Simulation summary

We ran HSE06 on Mg on Hf's site next to a vacancy of O in monoclinic HfO2 (P21/c) (charge +1, spin 1/2, on the O site with 3 Hf at a mean 2.08 Å, about C1 symmetry, nucleus: Hf with 7 O at 2.04 to 2.26 Å, 4.62 Å from the atom with the most spin) (remark: this charge is never the stable one; the isotropic part lacks core polarization) and found that its smallest-magnitude principal value of the ¹⁷⁷Hf hyperfine tensor is 1.85 MHz, its intermediate-magnitude principal value of the ¹⁷⁷Hf hyperfine tensor is 1.88 MHz and its ¹⁷⁷Hf principal hyperfine coupling constant (largest in magnitude) is 4.76 MHz.